an optimally tuned hybrid with spin-orbit coupling run on InAl4Sb5 (#44) finished: calculated band gap = 1.52 eV
G₀W₀@r²SCAN (with r²SCAN's spin-orbit coupling added) run on La2Te2S (Cmc21) finished: calculated minimum direct band gap (G0W0+SOC) = 2.23 eV, calculated difference between the direct and fundamental band gaps (G0W0+SOC) = 0.11 eV
r2SCAN run on Y5Au2Si2 (#64) finished: magnetization M = 0.00 μ_B/atom
the study of adsorption in HSE06 (starting from r²SCAN's structures) run on Y2O2(O2) (C2/m), (001) surface finished: F adsorption energy (HSE06) = 1.489 eV
the Bethe-Salpeter equation (on r²SCAN's bands, from G0W0's gap) run on scheelite-type CaMoO4 (#88), gap: G0W0 finished: calculated lowest dipole-allowed excitonic transition energy (using the G_0W_0 gap) = 4.54 eV
r2SCAN run on TiCuGe (#62) finished: elongation of the Wulff polyhedron = 1.06, equilibrium morphology flatness = 1.05, Wulff area ratio A_{hkl}/A_total for the dominant form = 34.8 %, area-weighted mean surface energy from the Wulff construction = 1.64 J m-2, E_f of a 5 nm nanoparticle = -0.273 eV atom⁻¹, sphericity of the Wulff shape = 0.94
r2SCAN run on Y2Ni4Ga3 (#166) finished: heat of formation = -0.44 eV atom⁻¹
r²SCAN+rVV10 run on Ni6Zn2B (#225) finished: maximum zone-center phonon frequency without the nonanalytic correction = 687 cm^-1
r2SCAN run on AgCdAsO4 (Pnma) finished: magnetization M = 0.00 μ_B/atom
r²SCAN+rVV10 run on Zn2AlO2N (#36) finished: calculated smallest direct gap = 2.09 eV
r²SCAN+rVV10 run on Sc4Bi3Te (P63/mmc) finished: magnetization M = 0.00 μ_B/atom
r2SCAN run on Zn5TeSe4 (#82) finished: modulus of elasticity in shear = 29 GPa, Young modulus = 75 GPa